Task: estimate the PBE result for the (010) surface of TaW in Cmmm (13.8 Å film).
Answer: vacuum work function 4.75 eV

Task: estimate the PBE result for a (100)-oriented tetragonal LaOCl surface in P4/nmm, tetragonal (thickness t = 10.3 Å).
Answer: computed bandgap energy 3.99 eV

Q: What does SevenNet-l3i5 (machine-learned potential) give for the (001) surface of NiWO4 in P2/c (7.3 Å film) (remark: not the ground state)?
A: The γ_surf is 1.25 J m-2.

Q: What does PBEsol give for the (010) face of titanium palladium silicide (TiPdSi2) in Pmc21, orthorhombic (thickness t = 9.5 Å)?
A: The average distance from each atom to its closest neighbor is 2.415 Å, the slab thickness between the outermost nuclei is 8.812 Å and the smallest interatomic separation is 2.345 Å.

Task: estimate the r²SCAN result for a 2D form of GeCr2SiTe6 in R3, rhombohedral (2-layer).
Answer: valence band maximum below the vacuum level 5.15 eV

Task: estimate the PBE0@PBE result for a 2D form of MoSSe in P-3m1, trigonal (1L) (remark: doubtful).
Answer: electron affinity χ 3.66 eV

Q: What does HSE06 give for a (100)-oriented InBAlAs3 surface in Imm2, orthorhombic (thickness t = 3.8 Å)?
A: The valence band maximum below the vacuum level is 4.84 eV.

Q: What does PBEsol give for Mg2Zn3S5 in R3m?
A: The volume per atom is 20.5 Å^3/atom.

Task: estimate the PBE result for a (001)-oriented MgSiO3 surface in C2/m, monoclinic (thickness t = 22.2 Å).
Answer: average distance from each atom to its closest neighbor 1.708 Å, slab thickness between the outermost nuclei 21.06 Å and smallest interatomic separation 1.596 Å

Q: What does LAK give for the (010) face of gallium aluminum antimonide (GaAl2Sb3) in Imm2, orthorhombic (thickness t = 19.6 Å)?
A: The valence band maximum below the vacuum level is 4.88 eV.

Task: estimate the r2SCAN+rVV10 result for Ge at the Si position in lutetium ruthenium silicide (LuRu2Si2) in I4/mmm, tetragonal (1 in every 10 substituted).
Answer: D(E) averaged from about 0.4 eV below to about 0.4 eV above EF 0.431 states/eV per atom

Task: estimate the MACE-MPA-0 (machine-learned potential) result for a neutral S vacancy (site 5 of 5) in ordered Cd0.4Zn0.6S in Cm, monoclinic (pure-element reservoirs, 30-atom supercell).
Answer: defect formation enthalpy ΔHf 3.57 eV

Q: What does PBE+D3(BJ) give for a (11-20)-oriented slab of Al4C2Si (thickness ≈ 7 Å, indices referred to the ordered cell, Ge substituted for the outermost Si)?
A: The valence band maximum below the vacuum level is 4.17 eV.

Q: What does PBEsol give for a (100)-oriented ordered Zr0.5Ti0.5O2 surface in C2/m, monoclinic (thickness t = 5.1 Å)?
A: The valence band maximum below the vacuum level is 5.95 eV.

In the lab, HgS (phase not stated) shows an ionisation energy of 5.9 eV (photoelectric threshold).
Task: estimate the LDA result for the (10-10) surface of HgS in P63mc (11.0 Å film).
Answer: valence band maximum below the vacuum level 5.73 eV

Q: What does r²SCAN give for a 2D form of ordered CrI1.5Br1.5 (remark: doubtful)?
A: The electron affinity χ is 5.08 eV.

Task: estimate the r2SCAN+D3(BJ) result for antifluorite Na2Se.
Answer: computed bandgap energy 2.75 eV

Q: What does PBE give for scandium niobium silicide (ScNbSi2) in Pmc21, orthorhombic?
A: The D(E) averaged from about 0.4 eV below to about 0.4 eV above EF is 0.338 states/eV per atom.

Q: What does PBE give for a (11-20)-oriented ordered Sn0.25Ge0.75 surface in R3m, rhombohedral (4.2 Å slab, dangling bonds saturated with H)?
A: The computed minimum vertical band gap is 1.860 eV.

Task: estimate the PBE result for the (010) face of Ir-Cu-Al compound IrCu3Al5 in Imm2, orthorhombic (thickness t = 6.5 Å) (remark: doubtful: it includes the strain energy of another functional's geometry).
Answer: γ_surf 1.15 J m-2

Task: estimate the LDA result for B2NP in R3m.
Answer: volume per atom 8.6 Å^3/atom

Q: What does TPSS give for Ga2Al3P2As3 in Imm2, orthorhombic (remark: doubtful: it includes the strain energy of another functional's geometry)?
A: The ΔEf is -0.47 eV/atom.

Task: estimate the PET-OMat-S (machine-learned potential) result for the Fe-Co-Ni compound FeCoNi in P3m1, trigonal (remark: without LO-TO splitting).
Answer: ω_max(Γ) 269 cm-1

Q: What does PBE give for a (110)-oriented slab of hafnium vanadium oxide (HfVO4) (film thickness ca. 7 Å, Miller indices {100} referred to the underlying tetragonal lattice)?
A: The valence band maximum below the vacuum level is 4.75 eV.